DFT results

compound & system & method & remark & final-state energy with products adsorbed, relative to reactants at infinite separation [eV] \\
\hline
a-Si$_{3}$N$_{4}$ with 4.3 F/nm² and 4.3 NH/nm² & reaction N-H* + Ru(tmm)(CO)3 → N-Ru(CO)3(tmm·H)* (Ru(tmm)(CO)3 = tricarbonyl(trimethylenemethane)ruthenium), 1.16 nm² cell & HSE06-D3(BJ)//r2SCAN+rVV10 & not checked against measurements; its edge-sharing tetrahedra may be unusually reactive; one patch of a glass that a learned potential made; the slab has a lower form & -0.45 \\